Computed values

We ran PBE+D3(BJ) on a 2D sheet of 1T-platinum diselenide (2 layers) and found that its ionization energy is 4.79 eV.